- trigonal NbTi5C6 (#164), +3% uniaxial strain along [0001]: HISS near-Fermi-level density of states (DOS, window half-width ≈ 0.4 eV) 0.142 states/eV per atom, strain-induced change in total energy 15.60 meV per atom, σ_uniaxial (tensile > 0) 16.40 GPa
- BaLa2InN (P4/mmm): HSE06 near-Fermi-level density of states (DOS, window half-width ≈ 0.2 eV) 0.469 states/eV per atom, G_Hill 34.75 GPa, VRH Young's modulus 86.11 GPa, single-crystal elastic constant C11 102.7 GPa, single-crystal elastic constant C12 47.69 GPa, single-crystal elastic constant C13 23.51 GPa